Computed values

Task: estimate the DFT (PBEsol) result for the LaCoAl (100) surface [P2_1/c, #14] (9.4 Å slab).
Answer: WF 2.80 eV